First-principles data

Task: estimate the r²SCAN result for a neutral P vacancy (site 4 of 7) in InGaAl5P7 [R3m] (42-atom cell) (remark: doubtful).
Answer: net spin moment of the cell 1 μB

Task: estimate the r2SCAN+SOC result for Sc_Gd (site 1 of 3) in monoclinic gadolinium sesquioxide (doped with 16.7% scandium) (remark: doubtful).
Answer: net spin moment of the cell 34.88 μB, largest spin moment on one atom 6.730 μB and largest orbital moment on one atom, in size 0.005 μB